Simulation summary

According to r2SCAN0, cubic Cd2Re2O7 (Fd-3m) has a site-resolved spin magnetic moment of Re of 0.99 Bohr magnetons.